First-principles data

Within r2SCAN+rVV10 shifted to the HSE06 gap, KHI [R3m] is found to have a direct optical absorption onset E_onset at 1 μm⁻¹ of 5.49 eV, a computed absorption edge offset above Eg of 0.00 eV, a direct optical absorption onset E_onset at 10 μm⁻¹ of 5.81 eV, an absorption coefficient at 589 nm from direct transitions of 0.00 per μm and an ideal solar cell efficiency η (thickness L = 0.5 μm, direct absorption) of 0.0 %. the rubidium calcium chloride Rb₄CaCl₆ [R3̄c] was studied in r2SCAN+rVV10 shifted to the HSE06 gap, where its direct optical absorption onset E_onset at 1 μm⁻¹ equals 6.48 eV, its computed absorption edge offset above Eg equals 0.03 eV, its direct optical absorption onset E_onset at 10 μm⁻¹ equals 7.32 eV, its absorption coefficient at 589 nm from direct transitions equals 0.00 per μm and its ideal solar cell efficiency η (thickness L = 0.5 μm, direct absorption) equals 0.0 %.